Computed values

* Ag₂Al₂S₃O (C2, #5): MACE-MPA-0 (machine-learned potential) (remark: doubtful: the cell and its end members may not have kept one structure) energy of mixing from AgAlS2 and AgAlO2 in the I-42d structure 12.58 meV/atom